Simulation summary

Formula  Case  Method  Remark  Result
surface-hydroxylated m-HfO2(001) (7.6 OH_br/nm²)  N atom (in C6H16HfN2; bonded to 2 C and Hf) of the adsorbed product of the step O-H* + O-Hf(NEtMe)3* → (O)2Hf(NEtMe)2* + HNEtMe (earlier: Hf(NEtMe)4 binds at O-H and loses NEtMe as HNEtMe), surface concentration Γ = 0.95 nm⁻²  PBEsol ΔSCF on r2SCAN+rVV10 geometries  its lab check passed, but had no case like this; the product may have lower forms  N 1s core-level binding energy (CLBE, from the surface's pre-adsorption vacuum level, aligned to one measured peak) 402.81 eV
bare Mo(110)  Mo(CO)6 adsorbed on a full inhibitor layer of 1-octanethiol (bound by OctSH → C8H17S* + ½ H2; 5.9 per nm²), 1.54 nm² cell, gas at 10 Pa  transition-state theory on r2SCAN+rVV10  not checked against measurements; with estimated vibrations  log₁₀ of the equilibrium fractional surface coverage of the undissociated molecule at 250 °C, reactions excluded -9.7
Si  complex of interstitial chlorine and antimony on a lattice site (Cl_i–Sb_Si), μ_tot(q = +1) = 1 μB, μ_tot(q = 0) = 0 μB, q = 0 in a metastable atomic configuration  HISS  one charge is never the lowest (negative U); the pair isn't bound at some charges  ΔQ (+1/0) 6.50 amu^½ Å; largest atom displacement on changing charge state, +1/0 0.90 Å
W(110) with a terrace F coverage of 0.9 nm⁻²  etch step *W + *F → WF(g) (the W is an adatom, and takes F from the terrace), 1.13 nm² slab cell  r2SCAN+rVV10  not checked against measurements; a structure isn't fully relaxed; the open-shell product is less sure  desorption energy of the volatile product 6.47 eV